Computed values

- Fm-3m Ca (111) on top of F-43m BAs (111)B: r2SCAN+rVV10 closest atomic contact across the interface 2.99 angstrom
- P63/mmc Ti (0001) on top of Pnma LaInO3 (110): r2SCAN+rVV10 closest atomic contact across the interface 1.92 angstrom, interface dipole barrier 1.11 eV